DFT results

At the PBEsol level, CrMo2Os6Si3 in Immm, orthorhombic (lattice parameters set to CrMo2Fe6Si3 values) shows a lowest optical phonon at the zone centre (negative if imaginary) of -26.93 cm⁻¹.
At the rVV10 level, HfS6SnZr in R3, rhombohedral shows a lowest optical phonon at the zone centre (negative if imaginary) of 38.06 cm⁻¹.
According to r2SCAN, RbNiSe2 in I-4m2 has a lowest optical phonon at the zone centre (negative if imaginary) of 84.66 cm⁻¹.
According to PBEsol, AgBMgRh2 in P4/mmm, tetragonal has a lowest optical phonon at the zone centre (negative if imaginary) of 78.15 cm⁻¹.
According to BEEF-vdW, Bi2O2S in Pnnm, orthorhombic has a lowest optical phonon at the zone centre (negative if imaginary) of 21.60 cm⁻¹.
At the PBEsol level, Ag2PdS2 in Cmc21, orthorhombic (lattice parameters set to Na2PdS2 values) shows a lowest optical phonon at the zone centre (negative if imaginary) of -34.14 cm⁻¹.
According to PET-OMAD-S (machine-learned potential), V4Mo in R-3m (at 4 GPa) has a lowest optical phonon at the zone centre (negative if imaginary) of 178.7 cm⁻¹.
At the PBEsol level, HgSeTeZn in P3m1, trigonal (biaxially strained by +3% in the (001) plane) shows a lowest optical phonon at the zone centre (negative if imaginary) of 21.21 cm⁻¹.